chalcopyrite MgSiP$_{2}$ (gap: HSE06, wavelength: 589, thickness: 500) was studied in r2SCAN with spin-orbit coupling, by independent particles and with the shift to HSE06's gap, where its spread of the onset of absorption between polarisations with spin-orbit coupling equals 0.27 eV, its absorption coefficient at 589 nm with spin-orbit coupling equals 0 per μm, its limiting solar efficiency of a film 500 nm thick with spin-orbit coupling equals 4.8 % and its electronic permittivity by independent particles with spin-orbit coupling equals 7.67. Within r2SCAN with spin-orbit coupling, by independent particles and with the shift to HSE06's gap, SrBi$_{2}$O$_{6}$ in No. 162 (gap: HSE06, wavelength: 589, thickness: 500) is found to have a spread of the onset of absorption between polarisations with spin-orbit coupling of 0.01 eV, an absorption coefficient at 589 nm with spin-orbit coupling of 0 per μm, a limiting solar efficiency of a film 500 nm thick with spin-orbit coupling of 3.7 %, an electronic permittivity by independent particles with spin-orbit coupling of 4.07 and a Abbe number with spin-orbit coupling of 14.9.